| Formula | System | Functional | Result |
|---|---|---|---|
| one He atom on free-standing graphene with a 21.8° tilt boundary of pentagons and heptagons | at the transition state for permeation | r2SCAN+rVV10 | distortion energy of the sheet 0.59 eV; total magnetization 0.00 μ_B |
| lone N atom on a substrate-free pristine SiO2 bilayer with a hexagonal lattice | at the transition state for permeation | r2SCAN+rVV10 | distortion energy of the sheet 0.03 eV; total magnetization 3 μ_B |
| one Ga atom on a perfect, vacancy-free 1T-PtS2 ML sheet (freestanding) | at the saddle point for penetration through the sheet | r2SCAN+rVV10 | E_def of the sheet 4.99 eV |
| one Ga atom on free-standing monolayer 1H-MoS2 with one S vacancy in the upper face | at the transition state for passing through | r2SCAN+rVV10 | E_def of the sheet 6.40 eV |
| one Ir atom on a perfect, vacancy-free 1T-ZrS2 ML sheet (freestanding) | at the saddle point for penetration through the sheet | r2SCAN+rVV10 | E_def of the sheet 3.22 eV |
| one Co atom on a perfect, vacancy-free 1T-PtSe2 ML sheet (freestanding) | at the saddle point for penetration through the sheet | r2SCAN+rVV10 | E_def of the sheet 4.11 eV |